rev-vdW-DF2 gives HCOOH(ads) → CHOH(ads) + O(ads) on MeCp-covered Rh(211) (1.7 MeCp/nm²) (periodic surface cell of 1.78 square nanometres) (remark: the layer has a lower arrangement that the search missed) a d(O–C) at the transition state for the bond being cleaved of 2.04 angstrom, an imaginary frequency of the transition state (magnitude, rigid slab) of 326 cm⁻¹, a net Bader charge of the adsorbate at the transition state of -0.61 e and a zero-point energy correction to the forward activation energy of -0.04 eV.